Calculated properties

1. aqueous [Pt(OH)6]²⁻ ion, octahedral, singlet: B3LYP-D4/C-PCM with 12 explicit outer waters mean bond length from Pt to hydroxide 2.027 Å, mean number of hydrogen bonds donated to the outer waters 6, mean number of hydrogen bonds accepted from the outer waters 11.3
2. [Pt(OH)(H2O)3]⁺(aq), square planar, singlet: B3LYP-D4/C-PCM with 12 explicit outer waters mean bond length from Pt to hydroxide 2.010 Å, mean bond length from Pt to water 2.057 Å, mean number of hydrogen bonds donated to the outer waters 6.7, mean number of hydrogen bonds accepted from the outer waters 3.7